At the RPBE ΔSCF on r²SCAN+rVV10 geometries level, a Cl atom (in Cl4W; bonded to W, and to 2 Ru of the surface; Cl-W 2.75 Å, Cl-surface Ru 2.52 Å) of reacted WCl6 (split into Cl4W (on O and Ru) and 2 × Cl (on Ru)) on Ru(0001) surface with a 1/4 ML p(2×2) oxygen adlayer in hcp hollow sites (coverage = 0.99/nm2) (remark: its lab check passed, but had no case like this; other products may be lower) shows a Cl 2p3/2 binding energy (referenced to the Fermi level, calibrated to one measured line) of 198.50 eV.
According to PBEsol ΔSCF on r²SCAN+rVV10 geometries, a Cl atom (bonded to Si; accepting an H bond from N; one of 2 alike) of intact adsorbed SiH2Cl2 on AlN(10-10), with one OH on each top Al and one H on each top N (coverage 1.08 per nm²) (remark: its lab check passed, but had no case like this; the surface is metastable, as it has a lower form) has an EB(Cl 2p3/2) (adsorbate-free surface E_vac = 0, calibrated to one experimental line) of 203.16 eV.
At the r²SCAN ΔSCF on r²SCAN+rVV10 geometries level, a Cl atom (in Cl2Mo; bonded to Mo; Cl-Mo 2.27 Å) of the adsorbed product of the step O-H* + (O)2MoCl3* → (O)3MoCl2* + HCl (earlier: MoCl5 binds at O-H and loses Cl as HCl, then the grafted group loses Cl as HCl to another O-H) on amorphous SiO2 surface with OH at an areal density of 4.1 nm⁻² (coverage = 0.69/nm2) (remark: its lab check passed, but had no case like this; one small patch, and a learned potential made the glass; the surface is metastable, as it has a lower form; the product may have lower forms) shows an EB(Cl 2p3/2) (adsorbate-free surface E_vac = 0, calibrated to one experimental line) of 204.78 eV.
At the r²SCAN ΔSCF on r²SCAN+rVV10 geometries level, a Cl atom (bonded to Ti, and to Al of the surface; one of 2 alike) of intact adsorbed TiCl4 on bare amorphous Al2O3 (coverage 0.90 per nm²) (remark: its lab check passed, but had no case like this; one small patch, and a learned potential made the glass; at best metastable, as a reacted form is lower) shows an EB(Cl 2p3/2) (adsorbate-free surface E_vac = 0, calibrated to one experimental line) of 205.33 eV.
According to r²SCAN ΔSCF on r²SCAN+rVV10 geometries, a Cl atom (bonded to W, and to Cu of the surface; one of 2 alike) of intact adsorbed WCl5 on bare (111)-oriented copper surface (coverage = 1.14/nm2) (remark: its lab check passed, but had no case like this; may be in another magnetic state) has a Cl 2p3/2 binding energy (referenced to the Fermi level, calibrated to one measured line) of 197.75 eV.
According to HSE06 ΔSCF on r²SCAN+rVV10 geometries, a Cl atom (bonded to Si; one of 2 alike) of intact adsorbed SiH2Cl2 on Si3N4(10-10) (β phase, NH2: 4.5 nm⁻², NH: 4.5 nm⁻²) (coverage = 0.76/nm2) (remark: its lab check passed, but had no case like this) has an EB(Cl 2p3/2) (adsorbate-free surface E_vac = 0, calibrated to one experimental line) of 202.15 eV.
At the r²SCAN ΔSCF on r²SCAN+rVV10 geometries level, a Cl atom (in Cl2Hf; bonded to Hf) of the adsorbed product of the step O-H* + O-HfCl3* → (O)2HfCl2* + HCl (earlier: HfCl4 binds at O-H and loses Cl as HCl) on hydroxylated monoclinic HfO2(001) surface (7.6 bridging OH/nm²) (coverage = 0.95/nm2) (remark: its lab check passed, but had no case like this; the product may have lower forms) shows an EB(Cl 2p3/2) (adsorbate-free surface E_vac = 0, calibrated to one experimental line) of 203.72 eV.
According to PBEsol ΔSCF on r²SCAN+rVV10 geometries, a Cl atom (bonded to Cl, and to O of the surface) of intact adsorbed Cl2 on hydroxylated (0001) slab of wurtzite ZnO (bridging OH: 5.6 nm⁻²) (coverage = 0.92/nm2) (remark: its lab check passed, but had no case like this; the slab has an unscreened polarization field; partly dissociated, with a bond stretched by over 18%; the slab's own field lowers the top's lines by roughly 0.2 eV against the substrate's; at best metastable, as a reacted form is lower; a bond of the surface opens; less sure, as electrons probably drifted into a level that the hole pulls down) has an EB(Cl 2p3/2) (adsorbate-free surface E_vac = 0, calibrated to one experimental line) of 203.50 eV.
According to PBEsol ΔSCF on r²SCAN+rVV10 geometries, a surface Cl atom (bonded to Si, and to Al of the adsorbate; 0.2 Å below the adsorbate-free surface's top heavy atom) beside intact adsorbed AlHMe2 on Si(100)-(2×1), with one Cl on each dimer atom (coverage 0.85 per nm²) (remark: its lab check passed, but had no case like this; at best metastable, as a reacted form is lower) has an EB(Cl 2p3/2) (adsorbate-free surface E_vac = 0, calibrated to one experimental line) of 205.01 eV.